Relaxed structures from a DFT study of the aqueous equilibrium [Mn(H2O)6]³⁺ + C2H4O7P2⁴⁻ ⇌ [Mn(C2H5O7P2)(OH)(H2O)3]⁻ + 2 H2O; ligand, in any protonation state: 1-hydroxyethane-1,1-diphosphonate

They can include metastable forms and fragments. Learned potentials proposed many of the starting structures.

A dissolved species (2 C, 12 H, 1 Mn, 11 O and 2 P atoms, charge -1, quintet), relaxed in B3LYP-D4 in a continuum of water:
28
pbc="F F F"
Mn -1.084 1.382 -0.279
O 0.857 1.247 0.1
P 1.831 0.14 -0.326
O 3.254 0.414 0.016
O 1.623 -0.011 -1.928
C 1.267 -1.51 0.291
C 1.983 -1.864 1.596
O 1.641 -2.444 -0.745
P -0.592 -1.612 0.501
O -1.207 -0.507 -0.435
O -0.936 -1.306 1.947
O -0.947 -2.984 -0.018
H 1.823 -1.089 2.36
H 1.605 -2.82 1.988
H 3.063 -1.959 1.414
O -1.622 1.204 1.863
O -1.081 3.215 -0.214
O -0.7 1.365 -2.504
O -3.141 1.483 -0.739
H 1.715 -0.949 -2.195
H 0.892 -3.068 -0.829
H -1.065 1.761 2.429
H -1.373 0.251 2.071
H -0.186 3.575 -0.115
H -0.51 2.253 -2.846
H 0.146 0.872 -2.574
H -3.65 0.705 -0.457
H -3.606 2.255 -0.374

A dissolved species (2 C, 12 H, 1 Mn, 11 O and 2 P atoms, charge -1, quintet), relaxed in B3LYP-D4 in a continuum of water:
28
pbc="F F F"
Mn -0.992 1.553 -0.531
O -0.332 0.87 1.228
P -0.153 -0.594 1.606
O 0.445 -0.55 3.085
O -1.374 -1.466 1.504
C 1.148 -1.319 0.518
C 2.442 -0.51 0.555
O 1.456 -2.645 0.962
P 0.453 -1.357 -1.201
O -0.158 0.02 -1.457
O 1.429 -1.838 -2.213
O -0.731 -2.442 -1.093
H 2.828 -0.465 1.584
H 3.197 -0.991 -0.084
H 2.278 0.513 0.197
O -1.658 2.188 -2.152
O -1.703 3.023 0.359
O -2.907 0.187 -0.133
O 1.103 2.626 -0.769
H -1.383 1.587 -2.862
H -3.148 -0.289 -0.943
H -2.15 3.62 -0.26
H 1.649 2.166 -1.425
H 0.662 -3.203 0.929
H -1.294 -2.29 -0.3
H 0.996 3.524 -1.122
H 0.476 -1.411 3.538
H -2.578 -0.507 0.48

A dissolved species (2 C, 12 H, 1 Mn, 11 O and 2 P atoms, charge -1, quintet), relaxed in B3LYP-D4 in a continuum of water:
28
pbc="F F F"
Mn 0.727 -0.174 1.252
O -0.906 -0.82 0.646
P -2.024 0.044 -0.099
O -3.27 -0.791 -0.203
O -2.162 1.384 0.604
C -1.3 0.332 -1.793
C -1.706 -0.789 -2.757
O -1.817 1.587 -2.274
P 0.562 0.472 -1.737
O 0.933 0.903 -0.25
O 1.184 -0.881 -2.021
O 0.909 1.606 -2.667
H -1.427 -1.776 -2.366
H -2.795 -0.768 -2.906
H -1.216 -0.652 -3.734
O 2.533 0.505 1.939
O 1.809 -1.904 0.311
O -0.316 1.417 2.445
O 0.609 -1.327 2.951
H -1.078 2.035 -2.728
H 2.596 0.703 2.89
H 2.862 1.292 1.471
H 2.767 -1.888 0.459
H 1.675 -1.647 -0.651
H 0.172 2.255 2.47
H -1.088 1.561 1.815
H 1.403 -1.841 3.176
H 0.362 -0.839 3.756

A dissolved species (2 C, 10 H, 1 Mn, 10 O and 2 P atoms, charge -1, quintet), relaxed in B3LYP-D4 in a continuum of water:
25
pbc="F F F"
Mn -0.887 -0.348 1.728
O 0.929 -0.087 1.153
P 1.58 -0.752 -0.086
O 1.672 -2.235 -0.068
O 3.07 -0.155 -0.16
C 0.738 -0.07 -1.576
C 1.191 -0.814 -2.831
O 1.152 1.306 -1.663
P -1.131 -0.1 -1.353
O -1.384 -0.888 -0.005
O -1.48 1.373 -1.155
O -1.796 -0.819 -2.487
H 0.727 -0.361 -3.718
H 0.903 -1.873 -2.787
H 2.285 -0.753 -2.937
O -1.363 1.781 1.429
O -2.465 -0.89 2.485
O -0.173 -0.161 3.621
H 3.094 0.814 -0.254
H 0.365 1.843 -1.438
H -1.477 1.803 0.43
H -2.225 2.025 1.803
H -3.131 -1.13 1.821
H -0.804 0.088 4.318
H 0.611 0.404 3.73

A dissolved species (2 C, 12 H, 1 Mn, 11 O and 2 P atoms, charge -1, quintet), relaxed in B3LYP-D4 in a continuum of water:
28
pbc="F F F"
Mn -0.051 -1.335 1.18
O 1.201 -0.542 -0.079
P 0.929 0.158 -1.421
O 2.163 0.55 -2.154
O 0.038 -0.897 -2.266
C -0.241 1.569 -1.193
C 0.529 2.885 -1.073
O -1.056 1.579 -2.385
P -1.392 1.333 0.271
O -1.456 -0.216 0.541
O -0.799 2.043 1.473
O -2.726 1.821 -0.236
H 1.256 2.846 -0.249
H 1.071 3.086 -2.008
H -0.168 3.715 -0.883
O -0.582 -2.887 -0.444
O -1.1 -2.178 2.428
O 1.512 -2.544 1.802
O 0.664 0.231 2.691
H 1.264 -3.4 2.189
H 1.604 0.431 2.565
H -2.01 -1.841 2.42
H 0.03 -3.639 -0.474
H 2.186 -2.732 1.127
H -1.97 1.758 -2.083
H -0.644 -0.43 -2.79
H 0.173 1.028 2.329
H -0.429 -2.393 -1.278

A dissolved species (2 C, 10 H, 1 Mn, 10 O and 2 P atoms, charge -1, quintet), relaxed in B3LYP-D4 in a continuum of water:
25
pbc="F F F"
Mn -1.431 0.066 1.599
O -0.159 1.339 1
P 1.339 1.074 0.582
O 2.076 2.366 0.411
O 1.938 0.056 1.559
C 1.241 0.141 -1.044
C 1.629 1.003 -2.241
O 2.141 -0.98 -0.969
P -0.451 -0.562 -1.268
O -0.859 -1.237 0.041
O -1.437 0.446 -1.792
O -0.274 -1.685 -2.402
H 2.662 1.359 -2.123
H 1.56 0.42 -3.172
H 0.967 1.875 -2.326
O -0.094 -0.56 2.938
O -2.814 -0.843 2.37
O -2.768 1.038 0.406
H 2.281 -1.169 -0.022
H 0.414 -2.342 -2.195
H 0.827 -0.416 2.492
H -0.165 -1.491 3.207
H -2.559 -1.469 3.067
H -2.406 0.928 -0.529
H -3.656 0.644 0.413

A dissolved species (2 C, 10 H, 1 Mn, 10 O and 2 P atoms, charge -1, quintet), relaxed in B3LYP-D4 in a continuum of water:
25
pbc="F F F"
Mn -1.064 -0.605 1.456
O 0.089 -1.536 0.202
P 1.467 -1.023 -0.284
O 2.284 -2.031 -1.013
O 2.228 -0.475 1.004
C 1.192 0.495 -1.324
C 1.128 0.125 -2.806
O 2.333 1.351 -1.156
P -0.345 1.444 -0.843
O -0.568 1.268 0.664
O -0.22 2.844 -1.342
O -1.555 0.704 -1.582
H 0.905 1.017 -3.411
H 0.35 -0.626 -2.992
H 2.097 -0.284 -3.125
O -2.533 -0.823 0.307
O -2.37 -0.091 2.923
O 0.327 -0.585 2.721
H -2.031 0.064 -0.957
H -3.296 -0.347 2.774
H 0.25 0.127 3.376
H 2.495 1.487 -0.208
H -2.149 -0.329 3.841
H 1.594 -0.441 1.806
H -2.608 -1.73 -0.031

A dissolved species (2 C, 12 H, 1 Mn, 11 O and 2 P atoms, charge -1, quintet), relaxed in B3LYP-D4 in a continuum of water:
28
pbc="F F F"
Mn -0.075 -0.754 -1.417
O 1.305 0.034 -0.309
P 1.168 1.286 0.588
O 2.441 1.744 1.207
O 0.599 2.497 -0.308
C -0.143 0.937 1.835
C 0.379 -0.09 2.84
O -0.413 2.17 2.523
P -1.733 0.374 0.989
O -1.38 0.35 -0.55
O -2.728 1.472 1.27
O -2.082 -1.024 1.457
H -0.405 -0.331 3.572
H 0.685 -1.018 2.34
H 1.249 0.32 3.376
O 1.413 -1.912 -2.285
O -1.274 -1.532 -2.567
O -0.327 -2.459 0.083
O 0.37 0.876 -2.972
H -0.224 2.263 -0.779
H -1.315 2.439 2.26
H 2.284 -1.484 -2.347
H 1.213 -2.251 -3.174
H -2.182 -1.241 -2.389
H -1.006 -2.069 0.704
H 0.471 -2.579 0.621
H 1.114 1.446 -2.717
H 0.597 0.535 -3.852

A dissolved species with 12 outer waters (2 C, 36 H, 1 Mn, 23 O and 2 P atoms, charge -1, quintet), relaxed in B3LYP-D4 in a continuum of water:
64
pbc="F F F"
Mn -0.209 0.79 -0.366
O 0.971 -0.165 0.901
P 1.352 -1.66 0.887
O 2.364 -1.93 2.051
O 0.16 -2.584 0.925
C 2.333 -1.961 -0.646
C 3.629 -1.15 -0.624
O 2.684 -3.346 -0.725
P 1.332 -1.497 -2.136
O 0.559 -0.212 -1.837
O 2.201 -1.405 -3.352
O 0.305 -2.7 -2.262
H 4.224 -1.414 0.261
H 4.217 -1.368 -1.526
H 3.416 -0.073 -0.596
O -1.38 1.66 -1.567
O -0.88 1.824 1.064
O -1.773 -0.952 -0.035
O 1.553 2.333 -0.68
H -1.477 1.154 -2.403
H -2.037 -1.285 -0.923
H -1.746 2.213 0.841
H 1.212 2.915 -1.397
H 1.875 -3.883 -0.761
H -0.66 -2.432 -2.394
H 1.547 2.903 0.118
H 1.95 -2.078 3.002
H -1.21 -1.668 0.348
O 0.608 0.301 4.831
H 1.214 0.744 4.186
H -0.268 0.327 4.386
O -1.701 0.553 3.29
H -1.311 1.006 2.496
H -2.553 0.225 2.94
O -1.028 -3.24 3.282
H -1.719 -2.581 3.451
H -0.661 -2.999 2.395
O -2.152 -1.86 -2.592
H -2.826 -2.451 -2.959
H -2.06 -1.091 -3.218
O 1.327 -2.26 4.336
H 0.463 -2.677 4.097
H 1.08 -1.332 4.6
O -3.891 -0.021 1.47
H -3.933 0.865 1.059
H -3.178 -0.459 0.949
O -1.636 0.316 -4.057
H -0.766 0.214 -4.528
H -2.261 0.651 -4.717
O 0.775 -0.043 -5.28
H 1.226 0.798 -5.447
H 1.347 -0.516 -4.626
O 0.037 3.751 -2.527
H -0.575 3.024 -2.231
H 0.217 3.562 -3.46
O 2.243 1.358 2.872
H 1.866 0.802 2.156
H 1.917 2.255 2.647
O 0.985 3.57 1.768
H 0.674 4.466 1.962
H 0.177 3.017 1.569
O -3.507 2.347 -0.119
H -3.83 3.23 -0.35
H -2.814 2.119 -0.798

A dissolved species with 12 outer waters (2 C, 36 H, 1 Mn, 23 O and 2 P atoms, charge -1, quintet), relaxed in B3LYP-D4 in a continuum of water:
64
pbc="F F F"
Mn -0.547 1.736 0.313
O 0.348 0.548 1.611
P 0.337 -0.977 1.567
O 1.177 -1.439 2.822
O -1.032 -1.612 1.508
C 1.264 -1.516 0.064
C 2.643 -0.861 -0.031
O 1.354 -2.933 0.155
P 0.196 -1.009 -1.367
O -0.425 0.347 -1.054
O 0.897 -1.066 -2.686
O -0.983 -2.103 -1.379
H 3.228 -1.095 0.87
H 3.177 -1.254 -0.908
H 2.565 0.228 -0.131
O -1.455 2.844 -0.923
O -0.659 3.088 1.621
O -2.504 0.7 1.065
O 1.54 2.411 -0.361
H -1.541 2.365 -1.762
H -3.231 0.658 0.399
H -1.419 3.666 1.444
H 1.721 2.209 -1.309
H 1.812 -3.332 -0.638
H -1.397 -2.181 -0.492
H 1.607 3.381 -0.232
H 1.258 -2.455 2.921
H -2.221 -0.224 1.233
O -1.423 -4.063 2.645
H -1.359 -3.182 2.2
H -1.779 -4.661 1.971
O 0.741 0.397 5.068
H 0.922 -0.254 4.367
H 0.05 0.985 4.684
O -4.598 0.893 -0.708
H -4.364 0.639 -1.614
H -4.501 1.878 -0.686
O -0.678 5.38 -1.429
H -0.958 4.436 -1.289
H -0.262 5.39 -2.304
O 3.255 -2.143 -3.507
H 3.18 -2.283 -4.462
H 2.413 -1.697 -3.245
O -1.246 2.082 4.069
H -1.019 2.437 3.167
H -2.029 1.53 3.919
O 2.371 -4.254 -1.935
H 1.476 -4.443 -2.301
H 2.763 -3.594 -2.553
O -3.987 3.537 -0.368
H -3.027 3.345 -0.558
H -4.251 4.195 -1.027
O 1.982 1.555 -2.958
H 2.928 1.472 -3.15
H 1.649 0.63 -2.939
O 1.32 -4.019 2.775
H 1.516 -3.952 1.817
H 0.348 -4.21 2.792
O 1.157 4.999 0.645
H 0.569 4.391 1.148
H 0.579 5.292 -0.096
O -0.301 -4.58 -2.639
H -0.531 -4.504 -3.578
H -0.617 -3.744 -2.237

A dissolved species with 12 outer waters (2 C, 36 H, 1 Mn, 23 O and 2 P atoms, charge -1, quintet), relaxed in B3LYP-D4 in a continuum of water:
64
pbc="F F F"
Mn -1.19 1.229 -0.376
O 0.746 1.19 -0.569
P 1.634 -0.015 -0.911
O 3.092 0.347 -1.002
O 1.076 -0.595 -2.275
C 1.404 -1.342 0.355
C 2.225 -1.017 1.603
O 1.908 -2.551 -0.235
P -0.404 -1.58 0.78
O -1.205 -0.671 -0.217
O -0.658 -1.13 2.204
O -0.696 -3.036 0.473
H 1.941 -0.043 2.023
H 2.062 -1.787 2.37
H 3.294 -0.991 1.349
O -0.884 1.501 1.887
O -1.192 3.089 -0.628
O -1.354 0.888 -2.648
O -3.177 1.25 -0.095
H 1.665 -1.259 -2.777
H 1.157 -3.168 -0.316
H -0.005 1.938 2.055
H -0.797 0.564 2.205
H -2.054 3.494 -0.446
H -1.103 1.748 -3.062
H -0.603 0.29 -2.828
H -3.566 0.355 0.16
H -3.4 1.857 0.664
O 1.439 2.845 2.28
H 1.211 3.593 1.677
H 2.262 2.471 1.888
O -3.327 -3.347 -0.285
H -2.416 -3.344 0.095
H -3.158 -3.025 -1.196
O -3.332 2.699 2.152
H -2.401 2.388 2.255
H -3.27 3.661 2.051
O 3.836 1.986 1.089
H 4.231 2.784 0.706
H 3.618 1.414 0.314
O 4.785 -1.469 -2.111
H 5.465 -0.992 -2.611
H 4.242 -0.766 -1.673
O -4.288 -0.995 0.712
H -3.96 -1.864 0.356
H -5.244 -0.997 0.552
O 0.065 -5.082 2.123
H 0.191 -5.834 1.527
H -0.203 -4.338 1.532
O -2.158 -2.071 -2.473
H -2.548 -1.418 -3.072
H -1.768 -1.533 -1.75
O -0.583 3.464 -3.24
H -0.8 3.494 -2.273
H -1.235 4.039 -3.667
O 0.687 4.717 0.409
H -0.022 4.139 0.02
H 0.222 5.497 0.747
O 2.608 -2.262 -3.529
H 3.485 -2.043 -3.117
H 2.697 -2.029 -4.466
O -0.047 -2.507 4.463
H 0.051 -1.822 5.141
H -0.25 -2.008 3.633

A dissolved species with 12 outer waters (2 C, 36 H, 1 Mn, 23 O and 2 P atoms, charge -1, quintet), relaxed in B3LYP-D4 in a continuum of water:
64
pbc="F F F"
Mn -1.012 1.073 -0.034
O 0.959 1.191 0.11
P 1.986 0.176 -0.431
O 3.413 0.607 -0.235
O 1.642 -0.015 -1.965
C 1.703 -1.451 0.388
C 2.271 -1.396 1.808
O 2.429 -2.427 -0.374
P -0.115 -1.907 0.384
O -0.853 -0.766 -0.385
O -0.609 -1.973 1.819
O -0.216 -3.183 -0.429
H 1.819 -0.576 2.384
H 2.069 -2.34 2.332
H 3.357 -1.237 1.767
O -1.327 0.627 2.11
O -1.232 2.917 0.236
O -0.769 1.302 -2.334
O -3.003 0.926 -0.39
H 2.343 -0.474 -2.554
H 1.771 -3.014 -0.791
H -0.771 1.151 2.745
H -1.072 -0.322 2.221
H -0.548 3.292 0.812
H -0.783 2.27 -2.535
H 0.142 0.981 -2.494
H -3.411 0.007 -0.275
H -3.534 1.586 0.118
O 0.201 2.068 3.809
H -0.287 2.806 4.204
H 0.86 2.488 3.194
O -3.158 -2.773 2.067
H -2.219 -2.445 2.071
H -3.494 -2.645 2.966
O 4.373 1.742 2.046
H 5.137 2.281 1.793
H 4.084 1.297 1.211
O -4.044 -1.474 -0.206
H -3.543 -2.002 -0.876
H -3.811 -1.894 0.655
O -2.319 -0.563 -3.665
H -1.812 0.145 -3.205
H -3.225 -0.222 -3.718
O 3.427 -1.174 -3.415
H 4.239 -1.037 -2.859
H 3.592 -0.692 -4.24
O -3.833 3.157 0.937
H -2.853 3.246 0.812
H -3.957 3.041 1.891
O -0.964 4.017 -2.232
H -1.814 4.373 -2.534
H -1.112 3.752 -1.287
O 5.376 -0.706 -1.587
H 6.05 -0.062 -1.85
H 4.726 -0.194 -1.042
O -2.524 -2.85 -2.084
H -1.692 -2.977 -1.58
H -2.367 -2.064 -2.656
O 1.907 3.038 1.954
H 2.822 2.705 2.104
H 1.573 2.451 1.241
O -2.051 -5.019 0.637
H -2.568 -4.408 1.197
H -1.371 -4.43 0.24
